Calculated properties

WC-type molybdenum phosphide | GGA-PBE | basal-plane resistivity scaling figure of merit (ρ0λ) 12.56 10⁻¹⁶ Ω m² | c-axis resistivity–mean free path product 9.002 10⁻¹⁶ Ω m²
Lu (P63/mmc), +3% biaxial strain in the (0001) plane, other dimensions held | GGA-PBEsol | basal-plane resistivity scaling figure of merit (ρ0λ) 14.37 10⁻¹⁶ Ω m² | c-axis resistivity–mean free path product 6.095 10⁻¹⁶ Ω m² | energy relative to the unstrained structure 18.47 meV/atom | mean in-plane stress σ∥ (positive = tensile) 3.431 GPa
γ-vanadium dihydride, -1% biaxial strain in the (001) plane | r²SCAN | basal-plane resistivity scaling figure of merit (ρ0λ) 7.276 10⁻¹⁶ Ω m² | c-axis resistivity–mean free path product 6.623 10⁻¹⁶ Ω m² | energy relative to the unstrained structure 1.328 meV/atom | mean in-plane stress σ∥ (positive = tensile) -3.504 GPa
B2 MgLa, +2% uniaxial strain along [001] | r²SCAN | basal-plane resistivity scaling figure of merit (ρ0λ) 16.03 10⁻¹⁶ Ω m² | c-axis resistivity–mean free path product 15.02 10⁻¹⁶ Ω m² | energy relative to the unstrained structure 0.889 meV/atom | uniaxial normal stress (compression negative) 0.493 GPa